Simulation summary

DFT-HSE06 run on Mn (elemental manganese) (R-3m), (0001) plane strained biaxially by +1% (remark: doubtful: the cell may not be fully relaxed) finished: average DOS within approximately ±0.2 eV of the Fermi level = 0.826 states/eV per atom, mean carrier speed at the Fermi energy = 3.790 10⁵ m/s, elastic strain energy = 5.259 meV per atom, average in-plane stress (σxx + σyy)/2 (tensile > 0) = 4.719 GPa
HSE12s run on Au2AgAl (P4/mmm), cell parameters taken from Au2AgZn finished: average DOS within approximately ±0.2 eV of the Fermi level = 0.217 states/eV per atom, mean carrier speed at the Fermi energy = 12.37 10⁵ m/s
r2SCAN+D4 run on LaAuZnAl2 (I-4m2) finished: average DOS within approximately ±0.2 eV of the Fermi level = 0.369 states/eV per atom
OFR2 run on IrCu3 (Pmmm) finished: average DOS within approximately ±0.2 eV of the Fermi level = 0.720 states/eV per atom, mean carrier speed at the Fermi energy = 4.369 10⁵ m/s
optB86b-vdW run on Ta2Co3Cu (R-3m), +4.5% [0001]/[1-100] shear strain finished: average DOS within approximately ±0.2 eV of the Fermi level = 1.081 states/eV per atom
DFT-HSE06 run on Ta2SiB (P63/mmc), cell parameters taken from Ta2GaB finished: average DOS within approximately ±0.2 eV of the Fermi level = 0.266 states/eV per atom
WC run on BaAgGe3 (I4mm) finished: average DOS within approximately ±0.2 eV of the Fermi level = 0.227 states/eV per atom
MS1 run on HfTa2Ru3 (P4/mmm) finished: average DOS within approximately ±0.2 eV of the Fermi level = 1.073 states/eV per atom
HSE03+SOC run on BaZnGa (Imm2) finished: average DOS within approximately ±0.2 eV of the Fermi level = 0.431 states/eV per atom
DFT-HSE06 run on La2Ru2GeSi (P4mm), at 4 gigapascals finished: average DOS within approximately ±0.2 eV of the Fermi level = 0.634 states/eV per atom
rVV10 run on Cu2HgSnSe3Te (Cm), -1.5% biaxial (010) strain at constant perpendicular cell length finished: average DOS within approximately ±0.2 eV of the Fermi level = 0.083 states/eV per atom
WC run on Zr2MoRh (P4/mmm) finished: average DOS within approximately ±0.2 eV of the Fermi level = 0.874 states/eV per atom, mean carrier speed at the Fermi energy = 3.239 10⁵ m/s
OFR2 run on TiNb3 (Fm-3m) finished: average DOS within approximately ±0.2 eV of the Fermi level = 1.757 states/eV per atom, mean carrier speed at the Fermi energy = 4.083 10⁵ m/s
optB86b-vdW run on PtNiB2 (Pmn21) finished: average DOS within approximately ±0.2 eV of the Fermi level = 0.378 states/eV per atom
DFT (LDA) run on CaRh4P3 (P4/mmm) finished: average DOS within approximately ±0.2 eV of the Fermi level = 0.341 states/eV per atom
DFT (LDA) run on SrAg3Ga2 (P6/mmm) finished: average DOS within approximately ±0.2 eV of the Fermi level = 0.476 states/eV per atom
r2SCAN+SOC run on Sc2AlIn (Fm-3m), cell parameters taken from Sc2ZnIn finished: average DOS within approximately ±0.2 eV of the Fermi level = 0.453 states/eV per atom, mean carrier speed at the Fermi energy = 2.886 10⁵ m/s
DFT-r2SCAN run on HfZrAg2Cu2Al2 (P-4m2), cell parameters taken from HfZrPd2Cu2Al2 finished: average DOS within approximately ±0.2 eV of the Fermi level = 0.313 states/eV per atom
DFT-HSE06 run on rock-salt columbium carbide finished: average DOS within approximately ±0.2 eV of the Fermi level = 0.293 states/eV per atom, mean carrier speed at the Fermi energy = 10.07 10⁵ m/s
rev-vdW-DF2 run on TaTiSi (I4/mmm) finished: average DOS within approximately ±0.2 eV of the Fermi level = 0.607 states/eV per atom
WC run on MgLaZn2In (I-4m2) finished: average DOS within approximately ±0.2 eV of the Fermi level = 0.602 states/eV per atom
SCAN run on Na2MgSbH (P4/mmm) finished: average DOS within approximately ±0.2 eV of the Fermi level = 0.124 states/eV per atom
DFT-PBEsol run on CuPt-type Ga2AsSb, (0001) plane strained biaxially by +3% finished: average DOS within approximately ±0.2 eV of the Fermi level = 0.052 states/eV per atom, elastic strain energy = 17.38 meV per atom, average in-plane stress (σxx + σyy)/2 (tensile > 0) = 3.417 GPa
rev-vdW-DF2 run on Y5SbBi4 (Immm) finished: average DOS within approximately ±0.2 eV of the Fermi level = 0.153 states/eV per atom
DFT-PBEsol run on Ba2TiMnSe6 (P-3m1), +2.25% biaxial (0001) strain at constant perpendicular cell length (remark: not the ground state) finished: average DOS within approximately ±0.2 eV of the Fermi level = 0.319 states/eV per atom, electron spin polarization in an energy window around EF = -4.78 %, maximum local spin moment = 2.721 μB, elastic strain energy = 7.359 meV per atom, average in-plane stress (σxx + σyy)/2 (tensile > 0) = 2.048 GPa
MGGAC run on TcNiPdSe6 (P312) (remark: doubtful: a missing or small moment may come from starting with too little spin, or none) finished: average DOS within approximately ±0.2 eV of the Fermi level = 0.889 states/eV per atom, maximum local spin moment = 0.092 μB
vdW-DF-cx run on Zr3PtGa5 (P-62m) finished: average DOS within approximately ±0.2 eV of the Fermi level = 0.562 states/eV per atom
DFT-r2SCAN run on Cu2GeSTe2 (Imm2) finished: average DOS within approximately ±0.2 eV of the Fermi level = 0.256 states/eV per atom
DFT-HSE06 run on BaCuGa (P4/nmm), cell parameters taken from BaPdGa finished: average DOS within approximately ±0.2 eV of the Fermi level = 0.779 states/eV per atom
DFT-r2SCAN run on InSn (Pm-3m) finished: average DOS within approximately ±0.2 eV of the Fermi level = 0.523 states/eV per atom, mean carrier speed at the Fermi energy = 13.35 10⁵ m/s, isotropically averaged Drude plasma energy = 10.54 eV, ρ × λ (directional average) = 6.799 10⁻¹⁶ Ω m²
DFT (LDA) run on TiV2Si2C5 (P3m1) finished: average DOS within approximately ±0.2 eV of the Fermi level = 0.491 states/eV per atom
DFT (LDA) run on TiSnS2Se2 (P-3m1), at 6 gigapascals finished: average DOS within approximately ±0.2 eV of the Fermi level = 0.197 states/eV per atom